Computed values

Q: What does r2SCAN+rVV10//rev-vdW-DF2 give for adsorbed HCOOH on Ru(0001) bearing 1.3 preadsorbed 1,5-cyclooctadiene (cod) molecules per nm² (1.59 nm² cell, cod: 1,5-cyclooctadiene) (remark: the same calculation in rev-vdW-DF2 missed its lab check on clean surfaces; the clean surface's cell may differ in width)?
A: The change in adsorption energy relative to the clean surface (positive = weaker binding) is 0.13 eV.